Formula	Symmetry	Case	Method	Remark	Electron affinity [eV]
InAl₃P₂As₂	Cm, monoclinic	(010) surface, 10.0 Å slab	DFT-r2SCAN	-	4.34
SrPb4Se5	Immm	(010) surface, 6.1 Å film	DFT-HSE06	-	2.79
CaMgP	I4/mmm, tetragonal	(100) surface, 8.2 Å slab	DFT-HSE06	-	2.96
La2OS2	-	(010) film, about 8 Å thick (on the ordered crystal's own axes)	PBEsol+D3(BJ)	-	2.81
YAgS₂	P3m1, trigonal	(112̄0) surface, 10.0 Å slab	DFT-HSE06	-	2.48
SrVZnF₆	P312, trigonal	(112̄0) surface, 5.4 Å slab	DFT-PBEsol	-	2.83
CsZnI₃	C2/m, monoclinic	(001) surface, 12.3 Å slab	DFT-HSE06	-	2.01
RbK₂I₃	P3̄m1, trigonal	(112̄0) surface, 12.6 Å slab	DFT-r2SCAN	-	1.40
β-SrHN	-	(010) surface, 5.8 Å slab	HSE12	-	1.49
Ga₂TeSe	-	neutral V_Se in a sheet, simulation box of 32 atoms	DFT-HSE06	-	4.40
AsSeCl	P3m1, trigonal	two-dimensional crystal, 1L	r2SCAN+D3(BJ)	doubtful	4.07
TiVO4	C2221	(110) surface, 4.6 Å film	DFT-r2SCAN	-	5.34
HgZnTe₂	Pmn2₁, orthorhombic	(100) surface, 6.6 Å slab	mBEEF	-	4.07
YBiV₂O₈	I4̄m2, tetragonal	(100) surface, 10.8 Å slab	HSE12+SOC	-	4.05
molybdenum ditelluride	-	Cr_Mo in a sheet, 1-in-12 replacement	DFT-PBEsol	-	3.97
AlPSiS	P3m1, trigonal	two-dimensional crystal, 1L	r2SCAN+D3(BJ)-ATM	doubtful	4.28
BaNiGe	Cmce	(001) surface, 3.9 Å film	r2SCAN+rVV10	-	3.82
Sn3ZnO4	Amm2	sheet, 3 layers	r2SCAN+D3(BJ)	doubtful	2.67
RbCaSb	P4/nmm, tetragonal	(100) surface, 13.3 Å slab	vdW-DF3-opt2	-	2.86
MgBi₂Te₄	-	two-dimensional crystal	DFT-PBEsol	-	4.20
Ca₂ZnO₃	Immm, orthorhombic	(010) surface, 14.0 Å slab	DFT-r2SCAN	-	1.30
PdSeO3	-	P substituting for O (3-fold site) in a sheet, 1 in 18	MS1	doubtful	4.13
MgGe₂I₆	C2/m, monoclinic	two-dimensional crystal, 2-layer	MS0	-	3.34
magnesium cyanamide	Pnma, orthorhombic	(010) surface, 6.5 Å slab	DFT-HSE06	-	1.50